Calculated properties

Crystal & Symmetry & Method & Remark & E_f [eV/atom] \\
\hline
ordered Mg₀.₂Hg₀.₄Zn₀.₄Te & Imm2 & DFT (PBEsol) & - & -0.37 \\
Mo3 Sb2 V3 & R32 & HSE06 hybrid DFT & doubtful: it includes the strain energy of another functional's geometry & -0.19 \\